Computed values

monoclinic HfTa₈Nb₂ (space group C2/m) | r2SCAN | bare plasma frequency ωpl 6.01 eV | root mean square (RMS) electron velocity on the Fermi surface 4.38 ×10⁵ m/s | ρ0λ product 6.29 ×10⁻¹⁶ Ω m² | lowest Drude plasma frequency 5.17 eV | max. plasma freq. 7.19 eV | product of resistivity and electron mean free path along the most favourable axis 4.35 ×10⁻¹⁶ Ω m²
tetragonal Fe₂RhCu (space group I4/mmm) | r2SCAN | iron electric field gradient (Vzz) 2.89 ×10²¹ V/m² | ηQ(Fe) 0.00 | rhodium electric field gradient (Vzz) -1.81 ×10²¹ V/m² | ηQ(Rh) 0.00 | copper electric field gradient (Vzz) 2.49 ×10²¹ V/m² | ηQ(Cu) 0.00
monoclinic Ce₆B₂C₃Br₃ (space group P2/m) | r2SCAN | g(EF) 0.46 per eV per atom
Cd2IBr3 (space group C2/m) | r2SCAN+rVV10 | occupation n_4d per Cd atom 10 | mean energy of the filled cadmium 4d states measured from the valence band edge -7.63 eV | occupation n_5p per I atom 5.5 | mean energy of the filled iodine 5p states measured from the valence band edge -1.48 eV | occupation n_4p per Br atom 5.6 | mean energy of the filled bromine 4p states measured from the valence band edge -2.02 eV